First-principles data

PBEsol on HSE06 geometries run on alpha-aluminum oxide, calcium-on-aluminum substitution neighboring a hydrogen interstitial, charge -1, spin 1/2, about C1 symmetry, nucleus: Al with 6 O at 1.84 to 1.98 Å and 1 H at 1.91 Å, 1.91 Å from the atom with the most spin (remark: this charge is never the stable one; the isotropic part lacks core polarization) finished: ²⁷Al isotropic hyperfine coupling constant = -16.9 MHz, b(²⁷Al) = (A∥ − A_iso)/2 = 3.45 MHz
PBEsol on HSE06 geometries run on wurtzite AlN (P63mc), Zr on Al's site next to a vacancy of N, charge -1, spin 1/2, about Cs symmetry, nucleus: Al with 4 N at 1.87 to 1.90 Å, 3.32 Å from the atom with the most spin, mean of 2 alike (remark: the isotropic part lacks core polarization) finished: ²⁷Al isotropic hyperfine coupling constant = 8.94 MHz, b(²⁷Al) = (A∥ − A_iso)/2 = 0.77 MHz